First-principles data

- Zr3NiLiCuAl3 (P-62c), at 3 GPa: DFT-PBEsol D(E) averaged from about 0.4 eV below to about 0.4 eV above EF 0.637 states/eV per atom